First-principles data

We ran r²SCAN on NiScY (space group P2$_1$/m, No. 11) and found that its electron-phonon resistivity at 300 K is 141 micro-ohm cm.
We ran BSE on r2SCAN on ThNCl (space group P4/nmm) and found that its chlorine K-edge XANES linear dichroic signal is 0.07 Mb and its BSE depth of the lowest-energy Cl K-edge XAS peak below the CBM is -1.0 eV.